Simulation summary

[harmonic transition-state theory on optB88-vdW//rev-vdW-DF2] reaction HI* → H* + I* on Mo(110) precovered with 2.3 acac per nm², 1.75 nm² cell, acac: acetylacetonate (remark: the same calculation in rev-vdW-DF2 missed its lab check on clean surfaces' barriers; the layer has a lower arrangement that the search missed; any barrier to entering the layer is left out; the saddle is mainly another motion than the bond's breaking): log10 of the reaction probability per collision from the gas (300 °C, if the layer doesn't block it) = -2.8
[PBEsol ΔSCF on r²SCAN+rVV10 geometries] α-cristobalite SiO2(101) with 4.9 single silanols per nm², N atom (in a molecule with no bond to the surface; bonded to 2 C and Si; accepting an H bond from O) of intact adsorbed SiH3(NMe2), coverage 0.61 per nm² (remark: its lab check passed, but had no case like this): core-level N 1s binding energy (from the vacuum level of the adsorbate-free surface, calibrated to one measured line) = 404.92 eV
[rev-vdW-DF2] activated complex for oxygen diffusion into the silicon-terminated (10-12) face of NbSi2, 1.0 O atoms/nm², between its most stable site up to 2.15 Å deep and that 2.15 to 4.3 Å deep: vibrational frequency of O in the fixed host (lower of two modes across the path) = 457 cm⁻¹, vibrational frequency of O in the fixed host (higher of two modes across the path) = 658 cm⁻¹
[ωB97X-D3(BJ)] gaseous YCp2(SH)⁻, doublet, anion of: bis(cyclopentadienyl)(sulfanyl)yttrium: zero-point energy = 4.793 eV